First-principles data

Within MACE-MPA-0 (machine-learned potential), CsAgTeS3 [P21/c] is found to have a B0 of 16 GPa.